Calculations on orthorhombic In₂GaP₂As(010) in Imm2, No. 44 (6.1 Å thick) with vdW-DF-C09 yield an E_vac − E_VBM of 4.82 eV.
With PBE+D3(BJ), we obtain for a free-standing 2D crystal of monoclinic HfTiN₂Cl₂ in P2₁/m, No. 11 (2 layers thick) an E_vac − E_CBM of 5.21 eV.
Calculations on orthorhombic Ti₂CrN₃(001) in Immm, No. 71 (13.2 Å thick) with PBEsol yield a work function φ of 3.45 eV.
With PBEsol, we obtain for alpha-MoB₂(11-20) in P6/mmm, No. 191 (13.6 Å thick) a work function φ of 5.32 eV.
With PBE, we obtain for Liᵢ⁰ in orthorhombic Al₃PAs₂ in Imm2, No. 44 (30 atoms per supercell) a maximum change in position of a host atom of 0.067 angstrom.
With PBEsol, we obtain for rhombohedral VCoNiSi₃ in R3m, No. 160 a formation energy of -0.51 eV per atom.
With vdW-DF-cx, we obtain for Va_O⁰ (next to 2 Cu) in orthorhombic Ba₂CuO₃ in Immm, No. 71 (30 atoms per supercell) an electronic density of states near the Fermi level (within about 0.4 eV) of 0.137 states/eV per atom.
Calculations on cubic CoSbS(001) in P2₁3, No. 198 (11.5 Å thick) with r2SCAN yield an E_vac − E_VBM of 4.87 eV.
With PET-OMat-S (machine-learned potential), we obtain for Sn_Si (site 1 of 2) in monoclinic ordered Ge₀.₂₅Si₀.₇₅O₂ in C2, No. 5 (substitution level 1/6) a substitution energy of 4.69 eV.
Calculations on tetragonal Fe₄Ni(110) in I4/m, No. 87 (8.9 Å thick) with PBEsol yield a γ_surf of 2.99 J/m2.
With HSE06, we obtain for a free-standing 2D crystal of SbAsN₂ an E_vac − E_CBM of 2.75 eV.
Calculations on a free-standing 2D crystal of rhombohedral MoSTe in R3m, No. 160 (2 layers thick) with PBE+D3(BJ) yield a mean nearest-neighbor separation of 2.516 angstrom, a geometric thickness (center to center of the outermost atoms) of 9.745 angstrom and a mean layer spacing of 6.358 angstrom.
Calculations on a sheet of PbCdTe2 in R3m (2 layers) with PBE+D3(BJ) yield a mean nearest-neighbor separation of 2.886 angstrom, a geometric thickness (center to center of the outermost atoms) of 13.76 angstrom and a mean layer spacing of 8.387 angstrom.
Calculations on monoclinic In₆AlGaN₈ in Cm, No. 8 with r2SCAN yield a mean interatomic distance between gallium and its 4 nearest neighbouring atoms of 1.982 angstrom and a mean interatomic distance between aluminum and its 4 nearest neighbouring atoms of 1.928 angstrom.
With PBE, we obtain for VCoAg in Imm2 (remark: doubtful) a formation energy of 0.19 eV per atom.
Calculations on the (010) surface of MgMnS2 in Cm (7.3 Å film) with PBE (remark: not the ground state) yield an E_vac − E_CBM of 4.46 eV.
With PBE+D3(BJ), we obtain for Ti2S3Se in P3m1 (remark: doubtful: the average over energy may be far from the value at the Fermi level itself, and can even change the other way) an electronic density of states near the Fermi level (within about 0.4 eV) of 0.408 states/eV per atom.
With PBE, we obtain for orthorhombic HFeSe₂(010) in Pnnm, No. 58 (5.9 Å thick) an electronic density of states near the Fermi level (within about 0.2 eV) of 0.768 states/eV per atom and a spin polarisation near the Fermi level of -48.57 %.
With PBE, we obtain for Pb_Hf (site 2 of 3) in rhombohedral Hf₅Zr₂N₇ in R-3m, No. 166 (20% Pb substitution) an electronic density of states near the Fermi level (within about 0.4 eV) of 0.215 states/eV per atom.
Calculations on orthorhombic ordered NiGe₀.₅Si₀.₅ in Pmc2₁, No. 26 with PET-OMat-S (machine-learned potential) yield a min. optical phonon freq. at Γ (imag. as negative) of 121.2 cm^-1.
Calculations on Va_Zn⁰ in rhombohedral ordered Mg₀.₇₅Zn₀.₂₅O in R-3m, No. 166 (32 atoms per supercell) with PBEsol yield a net spin magnetisation per cell of 2 Bohr magnetons and a largest local spin magnetic moment μ_spin of 0.201 Bohr magnetons.
With PBE, we obtain for orthorhombic Pd₄Co₂Si₃(010) in Amm2, No. 38 (15.5 Å thick) an electronic density of states near the Fermi level (within about 0.2 eV) of 0.624 states/eV per atom, a spin polarisation near the Fermi level of -34.98 % and a largest local spin magnetic moment μ_spin of 0.860 Bohr magnetons.
With PBEsol, we obtain for Hᵢ⁰ in periclase (MgO) (32 atoms per supercell) a net spin magnetisation per cell of 1 Bohr magnetons and a largest local spin magnetic moment μ_spin of 0.404 Bohr magnetons.
Calculations on tetragonal Ti₄CN₃(110) in P4/mmm, No. 123 (10.6 Å thick) with WC yield an electronic density of states near the Fermi level (within about 0.2 eV) of 0.432 states/eV per atom.
Calculations on monoclinic Hf₅Zr₂NbN₈ in Pm, No. 6 with PBEsol yield a formation energy of -1.89 eV per atom.
Calculations on orthorhombic CrTiHfN₃(010) in Imm2, No. 44 (6.5 Å thick) with HSE03 (remark: doubtful) yield a largest local spin magnetic moment μ_spin of 3.479 Bohr magnetons.
Calculations on full-Heusler TiRu₂Al(110) (4.3 Å thick) with PET-MAD-S 1.6 (machine-learned potential) yield a γ_surf of 2.72 J/m2.
With r2SCAN, we obtain for Pt_Pd in cubic PdCd₃ in Pm-3m, No. 221 (substitution level 1/8) an electronic density of states near the Fermi level (within about 0.4 eV) of 0.309 states/eV per atom.
Calculations on hexagonal Mg₂PCl(11-20) in P-6m2, No. 187 (9.0 Å thick) with PBEsol yield an E_vac − E_CBM of 3.28 eV.
Calculations on Iᵢ⁰ in monoclinic LiPbOI in C2/m, No. 12 (24 atoms per supercell) with optB88-vdW yield a net spin magnetisation per cell of 1 Bohr magnetons and a largest local spin magnetic moment μ_spin of 0.236 Bohr magnetons.
With HSE06, we obtain for Va_Zn⁰ (site 1 of 2) in monoclinic Mg₂CdZn₂O₅ in Cm, No. 8 (30 atoms per supercell) a calculated maximum bandgap in the neighbourhood of the Fermi energy of 1.921 eV, a calculated occupied-unoccupied gap of 0.256 eV, a net spin magnetisation per cell of 2 Bohr magnetons and a largest local spin magnetic moment μ_spin of 0.569 Bohr magnetons.
With r2SCAN, we obtain for orthorhombic ordered Hf₀.₅Ti₀.₅O₂(010) in P2₁2₁2, No. 18 (10.1 Å thick) an E_vac − E_CBM of 3.84 eV.